crystal & space group & method & remark & ΔE_mix vs. Fm-3m Cu and Fm-3m Co [meV atom⁻¹] \\
\hline
CoCu & P4/mmm & PBE & doubtful: it includes the strain energy of another functional's geometry & 163.8 \\